First-principles data

LDA predicts that Cs2PdSe2 (Immm) has a volume per atom of 29.9 Å3/atom.
r2SCAN gives CaZnGa2Al (No. 119) (+3% biaxial strain in the (001) plane, other dimensions held) a min. optical phonon freq. at Γ (imag. as negative) of 75.41 cm^-1.
mBEEF gives Ba2ZrPdO6 (Fm-3m) a formation enthalpy of -2.67 eV atom⁻¹.
PBEsol predicts that Cd2OTe (No. 122) (-1.5% biaxial strain in the (001) plane) (remark: without LO-TO splitting) has a highest-frequency Γ mode without LO–TO splitting of 413 cm^-1.
PBEsol predicts that NaAlSe2 (No. 166) has a Debye temperature Θ_D from the average sound velocity of 340.2 K.
PBEsol gives HfTi2C2 (R-3m) a c33 of 279.0 GPa, a c44 of 25.81 GPa, a direction-averaged ω_p of 3.143 eV, an unscreened plasma energy in the basal plane of 3.448 eV, a ħω_p,c of 2.419 eV and a ρ_0λ averaged over transport directions of 17.63 10⁻¹⁶ Ω m².
vdW-DF3-opt2 gives Y2AuPd (Fm-3m) a min. optical phonon freq. at Γ (imag. as negative) of 54.43 cm^-1.
r2SCAN gives Ba2Pd3 (No. 71) a min. optical phonon freq. at Γ (imag. as negative) of 60.43 cm^-1.